DFT results

| crystal | space group | case | functional | remark | result |
|---|---|---|---|---|---|
| Ga₃PtY₄ | P1, #1 | neutral native platinum interstitial, 32-atom cell | r²SCAN | - | average DOS within approximately ±0.4 eV of the Fermi level 0.689 states/eV per atom |
| AlRuZr₄C₂ | P6̄m2, #187 | germanium at the carbon position, 1 in 8 | HSE06 | - | average DOS within approximately ±0.4 eV of the Fermi level 0.440 states/eV per atom |
| Ag4Zn2Al | Cmmm | neutral Ag interstitial, 28-atom cell | HISS | doubtful: the cells may differ in a second way, such as a distortion that only some of them made, so their differences needn't come from the stated change | average DOS within approximately ±0.4 eV of the Fermi level 0.212 states/eV per atom |
| Ba2Ti2O5 | P4/mmm | neutral He interstitial, 36-atom cell | r²SCAN+SOC | - | average DOS within approximately ±0.4 eV of the Fermi level 0.363 states/eV per atom |
| Ti4TaGe3 | I4/mcm | neutral Ta vacancy, 32-atom cell | BEEF-vdW | - | average DOS within approximately ±0.4 eV of the Fermi level 0.912 states/eV per atom |
| CoHfAs | Pnma, #62 | - | HSE06 | - | average DOS within approximately ±0.4 eV of the Fermi level 0.207 states/eV per atom |
| Sb10Se3 | R-3m | Br substituting for Se (6-fold site), 1 in 12 | r²SCAN+D3(BJ) | - | average DOS within approximately ±0.4 eV of the Fermi level 0.195 states/eV per atom |
| Pd₁₃Pt₃ | Amm2, #38 | - | HISS | - | average DOS within approximately ±0.4 eV of the Fermi level 1.148 states/eV per atom |
| Pt₃RuY₄ | P4/mmm, #123 | neutral platinum-site vacancy (site 2 of 2), 32-atom cell | HSE06 | - | average DOS within approximately ±0.4 eV of the Fermi level 0.398 states/eV per atom |
| CoNbB₂ | Pnma, #62 | rhodium at the cobalt position, 1 in 8 | r²SCAN | - | average DOS within approximately ±0.4 eV of the Fermi level 0.500 states/eV per atom |
| Ge₂Si₃C₅ | P1, #1 | gallium at the germanium position (next to 1 C), 1 in 8 | vdW-DF3-opt2 | - | average DOS within approximately ±0.4 eV of the Fermi level 0.087 states/eV per atom |
| Al₅Ga | P6̄m2, #187 | - | PBEsol | - | average DOS within approximately ±0.4 eV of the Fermi level 0.389 states/eV per atom |
| Sn₂In₅ | C2/m, #12 | neutral tin-site vacancy, 28-atom cell | PBEsol | - | average DOS within approximately ±0.4 eV of the Fermi level 0.467 states/eV per atom |
| Y5Si3 | P63/mcm | - | LDA | - | average DOS within approximately ±0.4 eV of the Fermi level 0.685 states/eV per atom |
| ZrHf₂Ba₃P₆ | C2/m, #12 | - | HSE06 | - | average DOS within approximately ±0.4 eV of the Fermi level 0.101 states/eV per atom; ω_max(Γ) of the simulation cell 319.9 cm^-1; mixing energy relative to BaZrP₂ and BaHfP₂ in the R3̄m structure 0.385 meV per atom |
| CsHg | P-1 | Zn substituting for Hg (9-fold site), 1 in 16 | rev-vdW-DF2 | - | average DOS within approximately ±0.4 eV of the Fermi level 0.726 states/eV per atom |